First-principles data

crystal, space group, theory, ΔHf [eV/atom]
Pb2 Se1 Sn1 Te2, #164, LDA, -0.37